With DFT-r2SCAN, we obtain for titanium replacing niobium in hexagonal Au2 Nb1 [P6/mmm] (1 in every 9 substituted) a cell parameter a of 4.659 Å, a lattice parameter c of 2.740 Å, an average distance from the dopant site to its 14 nearest neighbors of 2.981 Å and a relative change in volume per atom of -0.222 %.
Calculations on sulfur replacing oxygen (next to 1 V) in orthorhombic Ca1 O5 V2 [Pmmn] (1 in every 20 substituted) with DFT-HSE06 (remark: not the ground state) yield a cell parameter a of 3.587 Å, a b of 11.30 Å, a lattice parameter c of 5.149 Å, a mean nearest-neighbor distance d_NN of the dopant site of 2.065 Å and a relative change in volume per atom of 3.107 %.